Computed values

When Ti<sub>4</sub>AlC<sub>2</sub>S (space group P-6m2, #187) is calculated with HISS, the computed VBM–CBM gap is 0.00 eV.
We ran optB88-vdW on B replacing Ga (site 4 of 4) in gallium aluminum nitride (Ga<sub>4</sub>Al<sub>3</sub>N<sub>7</sub>) (space group Cm, #8) (1 of 8 replaced) (remark: doubtful: it includes the strain energy of another functional's geometry) and found that its substitution energy E<sub>sub</sub> is 0.12 eV.
When Mn replacing Al in L21 TiCu<sub>2</sub>Al (1 of 8 replaced) is calculated with r²SCAN, the D(E) averaged from about 0.4 eV below to about 0.4 eV above E<sub>F</sub> is 0.409 states/eV per atom, the spin polarisation of the electronic states near the Fermi level is -10.08 %, the total spin moment m<sub>s</sub> of the cell is 4.394 μ_B and the maximum local spin moment is 3.922 μ_B.
When Ba<sub>2</sub>MgGe<sub>2</sub>O<sub>7</sub> (space group P-42<sub>1</sub>m, #113) is calculated with HISS, the computed largest eigenvalue gap in the neighborhood of the Fermi level is 6.568 eV and the computed energy separation between the highest filled and lowest empty states is 6.568 eV.